Simulation summary

Within HSE06 + transition-state theory with a kT/h prefactor, a C dangling bond back-bonded to three Si atoms near the interface of SiO$_2$ on the polar (0001) and (000-1) faces of 4H-SiC (0.8 Å into the 4H-SiC from interface 2, the C face, (000-1), of 4H-SiC against SiO2, total charge 0, reaction: C-H + H′2 → C-H′ + HH′) (remark: one path at one site in one model; this method missed its lab check) is found to have a log10 of the zero-point-energy-corrected forward reaction frequency in Hz (s⁻¹) at 125 °C of -32.5, a log10 of the zero-point-energy-corrected forward reaction frequency in Hz (s⁻¹) at 400 °C of -13.7, a log10 k$_r$ (s⁻¹, ZPE-corrected, T = 125 °C) of -32.5 and a log10 k$_r$ (s⁻¹, ZPE-corrected, T = 400 °C) of -13.7.